DFT results

Hf$_4$BN$_3$ [R$\bar{3}$m, rhombohedral]
functional: r²SCAN
density ρ: 13.08 g/cm^3
energy relative to the most stable decomposition products: 74 meV atom⁻¹
cohesive energy: 7.40 eV per atom
density of states at the Fermi level: 0.22 per eV per atom